DFT results

Calculations on GaMo2C MAX phase (+1.2% equibiaxial strain in (0001)) with LDA yield a DOS within ~0.2 eV of EF of 0.583 states/eV per atom. Calculations on WTaTe4 (No. 187) with SCAN yield a DOS within ~0.2 eV of EF of 0.510 states/eV per atom. Calculations on EuPd2Ge2 (P4/nmm) (+0.75% biaxial strain in the (110) plane) with GGA-PBE (remark: doubtful) yield a DOS within ~0.2 eV of EF of 1.088 states/eV per atom and a spin polarization ratio near the Fermi energy of 55.09 %. With BLYP, we obtain for a two-dimensional crystal of MoVTe4 (lattice parameters set to WMoTe4 values) a DOS within ~0.2 eV of EF of 0.660 states/eV per atom.